Simulation summary

SOGGA11 gives monoclinic ZnHgSe₂ (No. 8) (+2% uniaxial strain along [001]) (remark: without LO-TO splitting) a maximum zone-center phonon frequency (no LO-TO splitting) of 190 cm^-1.
LDA (VWN) predicts that tetragonal Ca₄BiSeSI (No. 119) (remark: doubtful: it includes the strain energy of another functional's geometry) has an excess enthalpy over a mechanical mixture of I4/mmm Ca₄BiSe₂I and I4/mmm Ca₄BiS₂I of -1.504 meV/atom.
DFT-PBEsol gives tetragonal AlBN₂ (No. 115) (at 7.5 GPa) a theoretical energy band gap of 2.40 eV.
GFN1-xTB (tight binding) predicts that rhombohedral GaAl₆P₄As₃ (No. 160) (+2% biaxial strain in the (11-20) plane, other dimensions held) has an energy difference ΔE with respect to the unstrained lattice of 8.251 meV/atom and an average in-plane stress (σxx + σyy)/2 (tensile > 0) of 2.901 GPa.